AlTaHfC (space group P-3m1) by PET-OMat-S (machine-learned potential) -> lowest ω$_{opt}$(Γ) (< 0 if imaginary) 54.16 cm⁻¹
Pb$_2$RbPBr$_2$ (space group P-6m2), +2% biaxial strain in the (0001) plane by RPBE -> lowest ω$_{opt}$(Γ) (< 0 if imaginary) 22.07 cm⁻¹
w-indium nitride by PBE+D3 -> lowest ω$_{opt}$(Γ) (< 0 if imaginary) 82.07 cm⁻¹
Al$_4$AsP$_3$ (space group P-43m) by LDA -> lowest ω$_{opt}$(Γ) (< 0 if imaginary) 115.3 cm⁻¹
GeBiSbTe₄ (space group I4̄m2) by PET-OMAD-S (machine-learned potential) -> lowest ω$_{opt}$(Γ) (< 0 if imaginary) -91.65 cm⁻¹
SrAuH$_3$ (space group Pm-3m) by PET-OMat-S (machine-learned potential) -> lowest ω$_{opt}$(Γ) (< 0 if imaginary) 82.23 cm⁻¹
indium monotelluride (space group Fm-3m), -1.2% biaxial strain in the (001) plane by PBEsol -> lowest ω$_{opt}$(Γ) (< 0 if imaginary) 75.88 cm⁻¹
tantalum arsenide (space group I4$_1$md), -2.25% biaxial strain in the (001) plane, other dimensions held by LDA -> lowest ω$_{opt}$(Γ) (< 0 if imaginary) 134.2 cm⁻¹